First-principles data

PbSn<sub>4</sub>SeTe<sub>4</sub>(100) surface [I4mm, no. 107], 4.5 Å film; GGA-PBE; electron affinity (EA): 3.72 eV